Simulation summary

[r2SCAN] amorphous InGaZnO4 (cooled at 3 K/ps), O atom (bonded to 1 Ga and 3 Zn; 3.21 Å from the defect) at an O vacancy (charge 0; the missing O was bonded to 2 In, 1 Ga and 1 Zn; nearest metals Ga at 1.5 Å, Zn at 1.8 Å, In at 2.0 Å, In at 2.5 Å and Zn at 3.3 Å) (remark: not checked against measurements; a learned potential made the glass; with the core hole its sign may differ): initial-state O 1s binding-energy shift (relative to its element's mean in the defect-free film) = 0.16 eV, initial-state O 1s binding-energy shift (relative to the same atom without the defect) = -0.02 eV